## O1 Zn1, (Cu<sub>Zn</sub>–Zn<sub>i</sub>) defect complex
PBE0 results
remark: Cu_Zn–Zn_i(+2) has rearranged away from the named sites
transition level above valence band (+2/+1): 0.96 eV

## SnNbF7 in P21/m, F vacancy, site 2e at 0.38 0.25 0.42
HSE06 results
remark: By its imaginary polar vibration the perfect crystal would distort at 0 K, and these numbers are for the undistorted form
transition level above valence band (+1/0): 3.19 eV
transition level below conduction band (+1/0): 1.24 eV